DFT-PBEsol run on Y2SiCrO8 (I-4), at a pressure of 2 GPa finished: median optical transition energy = 4.921 eV